BaSr₂FeSn₂O₉ (P3̄m1) / MACE-MPA-0 (machine-learned potential) (remark: doubtful: the cell and its end members may not have kept one structure) / energy of mixing from Sr3FeSn2O9 and Ba3FeSn2O9 in the P-3m1 structure: 2.507 meV/atom